{"compound": "BaSnTe2", "space_group": "P4/mmm", "method": "MS-PBEl", "remark": "doubtful: it includes the strain energy of another functional's geometry", "energy of mixing from SnTe and BaTe in the Fm-3m structure [meV/atom]": 109.7}